In4BP5 [I-4m2] was studied in PET-MAD-S 1.6 (machine-learned potential) (remark: without LO-TO splitting), where its highest zone-center phonon frequency equals 574 cm-1.